First-principles data

antifluorite K2S, +2% [111] uniaxial strain
functional: HSE06@PBE
calculated bandgap energy: 3.32 eV

Mg4LaY (space group No. 216), under biaxial strain of -1.5% in the (110) plane
functional: DFT (LDA)
calculated bandgap energy: 0.00 eV

LiAuH2 (space group R-3m)
functional: r²SCAN50
calculated bandgap energy: 3.30 eV

BiRhCl6 (space group No. 5)
functional: RS-DDH+SOC
calculated bandgap energy: 3.30 eV

CdZn2Se2S (space group No. 9)
functional: DFT-r2SCAN
calculated bandgap energy: 1.70 eV

FrRb2Ag3Sb2 (space group No. 166)
functional: MS2
calculated bandgap energy: 1.22 eV

CaRuCoSi2 (space group I-4m2)
functional: DFT-HSE06
calculated bandgap energy: 0.00 eV

NaBiOTe (space group No. 129)
functional: MVS
calculated bandgap energy: 0.96 eV

LaY2Ga (space group P4/mmm)
functional: r²SCAN+D3(BJ)-ATM
calculated bandgap energy: 0.00 eV

Rb2MgGeO4 (space group I-4)
functional: DSH
calculated bandgap energy: 7.56 eV

Sb2BiPTe2Se4 (space group No. 8)
functional: HSE06+D3(BJ)
calculated bandgap energy: 0.75 eV

NaAgSe (space group No. 194)
functional: r²SCAN+D3(BJ)
calculated bandgap energy: 0.17 eV